amorphous InGaZnO4 (cooled at 3 K/ps), O atom (neighbours Ga at 1.85 Å (which has 4 O), Ga at 1.90 Å (4 O), In at 2.08 Å (5 O); 2.53 Å from the defect) at an O vacancy holding one H (charge +1; as H on metal; the missing O was bonded to 1 In and 2 Ga; nearest metals Ga at 1.5 Å, Ga at 2.0 Å, In at 2.5 Å, In at 3.2 Å and Ga at 3.6 Å) / HSE06 on r2SCAN geometries (remark: such values missed their lab check; a learned potential made the glass; includes a lasting rearrangement of the glass) / quadrupole coupling C_Q of ¹⁷O 6.49 MHz / field-gradient asymmetry η 0.73